Simulation summary

rhombohedral MgHgSe<sub>2</sub> (R3m), substitutional bromine impurity at the selenium site (Br<sub>Se</sub>) (next to 1 Hg and 3 Mg), 1 in 14 / r²SCAN / lattice constant a: 4.333 Å / lattice constant c: 21.06 Å / mean distance from the doped site to its 4 nearest neighbours: 2.927 Å / change in volume per atom: 2.429 %
GaBSb2 (P-4m2) / r²SCAN / lattice constant a: 3.998 Å / lattice constant c: 5.808 Å
cinnabar HgTe (P3<sub>1</sub>21), substitutional bismuth impurity at the tellurium site (Bi<sub>Te</sub>), 1 in 12 / GGA-PBEsol / lattice constant a: 4.513 Å / lattice constant c: 10.19 Å / mean distance from the doped site to its 4 nearest neighbours: 2.916 Å / change in volume per atom: -0.177 %
CdZnSeTe (R3m) / GGA-PBE / lattice constant a: 4.377 Å / lattice constant c: 21.40 Å / density: 5.392 g/cm³ / mean distance to the nearest neighbour: 2.581 Å / shortest distance between two atoms: 2.479 Å